Computed values

1. hexagonal Ba2Zn2GeSn (P-6m2, no. 187): SevenNet-l3i5 (machine-learned potential) G_VRH 16.06 GPa, E_VRH 41.91 GPa, second-order elastic constant C11 68.92 GPa, second-order elastic constant C12 30.19 GPa, second-order elastic constant C13 24.58 GPa, second-order elastic constant C33 39.99 GPa
2. cubic HfMnIrGe (F-43m, no. 216): MACE-MPA-0+D3(BJ) (machine-learned potential) G_VRH 31.43 GPa, E_VRH 89.43 GPa, second-order elastic constant C11 200.7 GPa, second-order elastic constant C12 188.6 GPa, second-order elastic constant C44 78.13 GPa, Poisson's ratio (Hill) 0.423
3. tetragonal BaPbO2 (P4/mmm, no. 123), on the lattice of BaCaO2: r2SCAN meta-GGA G_VRH 44.48 GPa, E_VRH 118.8 GPa, second-order elastic constant C11 173.2 GPa, second-order elastic constant C12 117.7 GPa, second-order elastic constant C13 68.60 GPa
4. cubic MgZrIrCo (P-43m, no. 215): MACE-MPA-0 (machine-learned potential) G_VRH 55.55 GPa, E_VRH 145.4 GPa, highest zone-center phonon frequency of the computed cell 296.4 cm-1, ΔE relative to the F-43m configuration 18.45 meV per atom, Poisson's ratio (Hill) 0.309, longitudinal sound velocity v_l (polycrystalline) 4.623 km s⁻¹
5. rhombohedral ScRhH6 (R-3m, no. 166): PET-OMat-S (machine-learned potential) G_VRH 41.47 GPa, E_VRH 106.2 GPa, second-order elastic constant C11 189.0 GPa, second-order elastic constant C12 36.70 GPa, second-order elastic constant C13 21.56 GPa, second-order elastic constant C33 186.1 GPa
6. hexagonal Cd3S2Te (P6_3mc, no. 186): SevenNet-0 (machine-learned potential) G_VRH 11.49 GPa, E_VRH 31.57 GPa, second-order elastic constant C11 55.82 GPa, second-order elastic constant C12 34.44 GPa, second-order elastic constant C13 31.82 GPa, second-order elastic constant C33 67.04 GPa
7. tetragonal CoPt (P4/nmm, no. 129): EAM (force field) G_VRH 66.15 GPa, E_VRH 180.2 GPa, second-order elastic constant C11 340.2 GPa, second-order elastic constant C12 172.8 GPa, second-order elastic constant C13 194.8 GPa, second-order elastic constant C33 217.3 GPa [experiment: CoPt (phase not stated): Young's modulus 196.13 GPa (tempered after quenching, partly ordered)]
8. rhombohedral C4Cl3CoO4Ge (R3, no. 146): r2SCAN+D3(BJ) G_VRH 3.93 GPa, E_VRH 10.30 GPa, second-order elastic constant C11 15.54 GPa, second-order elastic constant C12 8.50 GPa, second-order elastic constant C13 2.31 GPa
9. cubic Zn3CuSe4 (P-43m, no. 215): SevenNet-0 (machine-learned potential) G_VRH 16.57 GPa, E_VRH 45.48 GPa, second-order elastic constant C11 70.34 GPa, second-order elastic constant C12 53.87 GPa, second-order elastic constant C44 26.38 GPa, Poisson's ratio (Hill) 0.372
10. CrRh (R-3m): MACE-MPA-0 (machine-learned potential) (remark: not the ground state) G_VRH 112.7 GPa, E_VRH 279.6 GPa, relative energy vs. the Pmma polymorph 130.1 meV per atom, Poisson's ratio (Hill) 0.241, longitudinal sound velocity v_l (polycrystalline) 5.832 km s⁻¹, transverse elastic wave velocity in the polycrystal 3.406 km s⁻¹
11. tetragonal InAl4N2P3 (I-4m2, no. 119): MACE-MPA-0 (machine-learned potential) G_VRH 37.73 GPa, E_VRH 101.4 GPa, second-order elastic constant C11 161.6 GPa, second-order elastic constant C12 62.60 GPa, second-order elastic constant C13 98.37 GPa, second-order elastic constant C33 135.4 GPa
12. Ti4N3 (R-3m): PET-MAD-S 1.6 (machine-learned potential) G_VRH 117.3 GPa, E_VRH 296.5 GPa, second-order elastic constant C11 401.8 GPa, second-order elastic constant C12 105.2 GPa, second-order elastic constant C13 122.3 GPa, second-order elastic constant C33 376.8 GPa
13. rhombohedral HfSeH2 (R3m, no. 160): DFT (PBEsol) G_VRH 76.68 GPa, E_VRH 188.2 GPa, second-order elastic constant C11 242.8 GPa, second-order elastic constant C12 67.97 GPa, second-order elastic constant C13 38.76 GPa
14. Ta2Ru4NiRh (P4/mmm): SevenNet-0 (machine-learned potential) G_VRH 38.97 GPa, E_VRH 111.2 GPa, second-order elastic constant C11 303.8 GPa, second-order elastic constant C12 220.9 GPa, second-order elastic constant C13 233.9 GPa, second-order elastic constant C33 313.1 GPa
15. cubic Ca4Ga6O12S (I-43m, no. 217): SevenNet-l3i5+D3(BJ) (machine-learned potential) G_VRH 22.11 GPa, E_VRH 61.06 GPa, second-order elastic constant C11 106.5 GPa, second-order elastic constant C12 74.94 GPa, second-order elastic constant C44 27.73 GPa, Poisson's ratio (Hill) 0.381
16. orthorhombic lanthanum aluminium oxide (Imma, no. 74), on the lattice of LaVO3: PET-OMat-S (machine-learned potential) G_VRH 74.24 GPa, E_VRH 178.8 GPa, Poisson's ratio (Hill) 0.204, longitudinal sound velocity v_l (polycrystalline) 5.948 km s⁻¹, transverse elastic wave velocity in the polycrystal 3.625 km s⁻¹, Debye temperature derived from elastic moduli 512.7 K
17. hexagonal SrAg3 (P6_3/mmc, no. 194): DFT (PBEsol) G_VRH 17.88 GPa, E_VRH 47.17 GPa, relative energy vs. the R-3m polymorph -18.76 meV per atom, Poisson's ratio (Hill) 0.319, longitudinal sound velocity v_l (polycrystalline) 3.051 km s⁻¹, transverse elastic wave velocity in the polycrystal 1.572 km s⁻¹
18. rhombohedral Pb3SnMgTe5 (R3m, no. 160): MACE-MPA-0 (machine-learned potential) G_VRH 20.31 GPa, E_VRH 51.96 GPa, second-order elastic constant C11 62.36 GPa, second-order elastic constant C12 23.51 GPa, second-order elastic constant C13 30.11 GPa, second-order elastic constant C33 60.58 GPa
19. trigonal BaAl2Hf2O8 (P-3, no. 147): SevenNet-l3i5 (machine-learned potential) G_VRH 24.58 GPa, E_VRH 65.22 GPa, second-order elastic constant C11 108.3 GPa, second-order elastic constant C12 50.56 GPa, second-order elastic constant C13 41.83 GPa, second-order elastic constant C33 85.72 GPa
20. orthorhombic TiNi5 (Cmmm, no. 65): PET-OMat-S (machine-learned potential) G_VRH 82.31 GPa, E_VRH 216.2 GPa, Poisson's ratio (Hill) 0.313, longitudinal sound velocity v_l (polycrystalline) 6.037 km s⁻¹, transverse elastic wave velocity in the polycrystal 3.149 km s⁻¹, Debye temperature derived from elastic moduli 466.3 K
21. tetragonal NpPd2Si2 (I4/mmm, no. 139): MACE-MPA-0 (machine-learned potential) (remark: not the ground state) G_VRH 50.95 GPa, E_VRH 135.5 GPa, second-order elastic constant C11 170.8 GPa, second-order elastic constant C12 90.01 GPa, second-order elastic constant C13 121.7 GPa, second-order elastic constant C33 215.2 GPa
22. cubic LuRuZn4 (F-43m, no. 216): PET-OMAD-S (machine-learned potential) G_VRH 58.91 GPa, E_VRH 153.6 GPa, second-order elastic constant C11 215.1 GPa, second-order elastic constant C12 87.66 GPa, second-order elastic constant C44 55.90 GPa, Poisson's ratio (Hill) 0.303
23. In2Ga3P4Sb (Cm): PET-MAD-S 1.6 (machine-learned potential) G_VRH 37.64 GPa, E_VRH 94.86 GPa, Poisson's ratio (Hill) 0.260, Vickers hardness H_V from an empirical formula 5.684 GPa, longitudinal sound velocity v_l (polycrystalline) 4.933 km s⁻¹, transverse elastic wave velocity in the polycrystal 2.809 km s⁻¹
24. monoclinic Nb4CoPt3Si4 (Pm, no. 6): MACE-MPA-0 (machine-learned potential) G_VRH 102.9 GPa, E_VRH 272.6 GPa, Poisson's ratio (Hill) 0.325, longitudinal sound velocity v_l (polycrystalline) 6.136 km s⁻¹, transverse elastic wave velocity in the polycrystal 3.124 km s⁻¹, Debye temperature derived from elastic moduli 424.4 K